[PBEsol] Al2O3 (aluminium oxide), thin film exposing the (0001) face, about 9 Å thick: lattice parameter along the a axis = 4.780 Å, average distance from each atom to its closest neighbor = 1.798 Å, thickness d from the bottommost to the topmost atom = 6.677 Å
[r²SCAN] tetragonal ZrCuSiAs in P4/nmm: lattice parameter along the a axis = 3.651 Å, c lattice constant = 9.712 Å; vs observed: a = 3.674, c = 9.571 Å (ZrCuSiAs type)